HSE06 on r2SCAN geometries gives a Ga atom (neighbours O at 1.89, 1.89, 1.99, 2.04 and 2.06 Å; nearest metal Ga at 2.82 Å; 2.1 Å from the defect) at an O vacancy with one H 3.0 Å away (charge 0; as H on metal; the missing O was bonded to 2 Ga and 2 Zn; the metals nearest to the vacant site are Ga at 1.9 Å, Zn at 2.1 Å, Ga at 2.1 Å, Zn at 3.2 Å and Ga at 3.2 Å) in a-GaZnO (Ga:Zn = 2:1) (remark: a learned potential made the glass; this form is never the stable one in HSE06) a s-like net spin within the atom's PAW radius of 0.003 electrons, a np↑ − np↓ within the atomic PAW sphere of 0.004 electrons and a d component of the site-projected spin magnetisation (PAW sphere) of 0.003 electrons. r2SCAN gives an H atom (neighbours Ga at 1.57 Å (which has 3 O); nearest O at 2.39 and 2.70 Å) at an O vacancy holding one H (charge 0; as H on metal; the missing O was bonded to 3 Ga; nearest metals Ga at 1.8 Å, Ga at 2.1 Å, Ga at 2.3 Å, Zn at 2.8 Å and Ga at 3.1 Å) in amorphous In-Ga-Zn oxide (In:Ga:Zn = 1:4:1) (remark: a learned potential made the glass; this form is never the stable one in HSE06) a s-like net spin within the atom's PAW radius of 0.002 electrons.